With G₀W₀@r2SCAN (with r2SCAN's spin-orbit coupling added), we obtain for InNaTe₂ (I4/mcm, No. 140) a calculated excess of the least direct gap over the band gap by G0W0 with spin-orbit coupling of 0.27 eV.
Calculations on Ag₃NaO₂ (Ibam, No. 72) with r2SCAN meta-GGA yield a density of 6.61 g/cm³, an energy above competing phases of -25 meV/atom and a cohesive energy of 3.13 eV/atom.
With r2SCAN meta-GGA, we obtain for InIrEr (P6̄2m, No. 189) an energy of formation of -0.8 eV per atom.
Calculations on SnMgAg₂S₄ (P4̄2m, No. 111) with HSE06 hybrid DFT yield a calculated band gap of 1.6 eV.
Calculations on Ni₃Co (P6₃/mmc, No. 194) with r2SCAN meta-GGA yield a volume of 11 Å³ per atom.
Calculations on a (101)-oriented Pd₃Ge surface (I4/mcm, No. 140) with r2SCAN meta-GGA yield a surface energy of 1.4 J/m².
Calculations on AlMn₅ (Cmmm, No. 65) with r2SCAN meta-GGA (remark: the magnetic order is undecided) yield a net moment of 0.3 μB per atom.
Calculations on Ta₈Ni₂O₁₅ (C2/c, No. 15) with r2SCAN meta-GGA yield a calculated least direct gap of 0.30 eV.
Calculations on Ca₅Si₃ (I4/mcm, No. 140) with r2SCAN meta-GGA yield a net moment of 0.0 μB per atom.
With r2SCAN meta-GGA, we obtain for SrMgP2O7 (P21/c) an energy of formation of -2.9 eV per atom.
Calculations on Mg3MnTe4 (I-42m) with r2SCAN meta-GGA yield a shear modulus of 13 GPa and a Young's modulus of 36 GPa.
Calculations on Bi₄Mg₅Sr (P3̄m1, No. 164) with HSE06 hybrid DFT yield a calculated least direct gap of 0.67 eV.
With AFQMC on the volume (with the RPA's size correction), we obtain for scheelite SrWO4 (I41/a) a volume by AFQMC of 14.49 Å³ per atom and a correction by AFQMC to the volume of -1.2 %.
Calculations on Ta₄Li₂O₁₁ (R3̄c, No. 167) with HSE06 hybrid DFT yield a calculated band gap of 5.0 eV.
Calculations on Mo₂O₃ (R3̄c, No. 167) with r2SCAN+U yield an energy of formation of -1.9 eV per atom.
With r2SCAN meta-GGA, we obtain for VZn₂O₄ (P4₁22, No. 91) (remark: the magnetic order is undecided) a largest atomic moment of 0.80 μB, a magnetisation of 0.16 T and a lead of parallel spins over the best other order of 1 meV per magnetic atom.
With r2SCAN with independent particles and G0W0's gap, where absorption reaches 1 per μm, we obtain for AlInO₃ (P6₃/mmc, No. 194) (gap: G0W0, wavelength: 589, thickness: 500) (remark: by direct transitions alone, 0.44 eV above the indirect gap) a photon energy at which absorption reaches 1 per μm of 5.26 eV.
With the RPA on the bulk modulus (on r2SCAN's orbitals), we obtain for InCa₂N (Cmcm, No. 63) a bulk modulus by the RPA of 47 GPa.
With r2SCAN+U+rVV10, we obtain for V4O7 (P-1) a calculated band gap of 0.3 eV. Experiment gives it a band gap of 0.15 eV.
Calculations on TiRu3Be8 (P3m1) with r2SCAN meta-GGA yield a volume of 10 Å³ per atom.
Calculations on the (103) surface of LaAg2Bi2 (P4/nmm) with r2SCAN+rVV10 (remark: perhaps lowered by a distortion) yield a surface energy of 0.5 J/m².
With r2SCAN+U, we obtain for Co₃C₂O₁₀Se₂ (C2/m, No. 12) a volume of 12 Å³ per atom.
Calculations on rock salt YSb (Fm3̄m, No. 225) with r2SCAN meta-GGA yield a shear modulus of 40.4 GPa and a Young's modulus of 100 GPa.
With AFQMC on cohesion (with the RPA's size correction), we obtain for MgCsAs (P4/nmm, No. 129) a cohesive energy by AFQMC of 2.58 eV per atom and a share of the cohesive energy that comes from correlation of 48.6 %.
With r2SCAN meta-GGA, we obtain for a (131)-oriented Pd₅Fe surface (Cmmm, No. 65) a surface energy of 1.6 J/m².
With r2SCAN meta-GGA, we obtain for MnFeGa (Pnma) a volume of 13 Å³ per atom.
With r2SCAN meta-GGA, we obtain for a (101)-oriented Sc₆Te₂Se surface (C2/m, No. 12) a work function of 3.0 eV.
With HSE06 hybrid DFT, we obtain for Ga₂AgAsSe₂ (I4̄m2, No. 119) a calculated band gap of 0.9 eV.
With HSE06 hybrid DFT, we obtain for Na₄Li₅B₃O₉ (C2/c, No. 15) a calculated band gap of 5.8 eV.
With the RPA on formation and cohesion (on r2SCAN's orbitals), we obtain for rock salt MgS a cohesive energy by the RPA of 3.81 eV per atom and a formation energy by the RPA of -1.76 eV per atom. As measured, MgS (Fm-3m) has a cohesive energy of 739 kJ/mol (heats of formation) and a formation enthalpy of -346 kJ/mol (298.15 K).
With r2SCAN meta-GGA, we obtain for ordered Ta₀.₅Nb₀.₅O₂ (I4₁, No. 80) a density of 8.00 g/cm³, an energy above competing phases of 47 meV/atom and a cohesive energy of 7.13 eV/atom.
Calculations on cubic BP with r2SCAN+U+rVV10 yield a net moment of 0.0 μB per atom.